{"compound": "ScZrGe₄", "space_group": "Amm2", "method": "DFT-r2SCAN", "unscreened Drude plasma frequency ħω_p [eV]": 4.24, "smallest principal value of unscreened ħω_p [eV]": 2.74, "lowest bulk plasmon energy [eV]": 17.39, "plasmonic FOM (−Re ε/Im ε) at 633 nm": 0.03, "absorptance averaged over the solar spectrum in the opaque limit [%]": 41, "T_vis of a 10 nm film [%]": 21}
{"compound": "Rb₅Hg₃F₁₂", "space_group": "P6̄2m", "method": "DFT-r2SCAN", "elastic constant C11 [GPa]": 45.5, "elastic constant C12 [GPa]": 25.8, "elastic constant C13 [GPa]": 23.7, "elastic constant C33 [GPa]": 59.4, "elastic constant C44 [GPa]": 11.9}
{"compound": "K₇ZrP₄", "space_group": "Pmn2₁", "method": "r2SCAN+rVV10", "Zr magnetic moment [μ_B]": -0.05}
{"compound": "RbIn₄I₅", "space_group": "I4/m", "method": "r2SCAN+rVV10", "E_above_hull [meV atom⁻¹]": 57, "crystal binding energy relative to isolated atoms [eV per atom]": 2.57, "mass density [g/cc]": 4.62, "formation energy per atom including spin-orbit coupling [eV per atom]": -0.686}
{"compound": "CoFeAlO₄", "space_group": "P4₁22", "method": "r2SCAN+U", "electron DOS effective mass [m0]": 5.5, "CB effective density of states at 300 K [per cm³]": 3.2e+20, "separation between the lowest conduction band and the next one of the same spin [eV]": 0.07, "energy of the opposite-spin conduction band minimum above the CBM [eV]": 1.69, "hole effective mass [m0]": 2.4, "m*_DOS,h [m0]": 2.9}
{"compound": "C₁₄H₁₄MnN₁₀", "space_group": "P2₁/c", "method": "DFT-HSE06", "calculated min. direct gap [eV]": 1.92}
{"compound": "Mg(ClO3)2·6H2O", "space_group": "P21/c", "method": "r2SCAN+rVV10", "d_NN(H–O) [Å]": 0.97, "d_NN(Cl–O) [Å]": 1.49, "d_NN(Mg–O) [Å]": 2.04}
{"compound": "zirconium sulfocarbide", "space_group": "R3m", "method": "DFT-r2SCAN", "imaginary part of the interband dielectric function at 3 eV": 9.4, "imaginary part of the interband dielectric function at 5 eV": 9.0}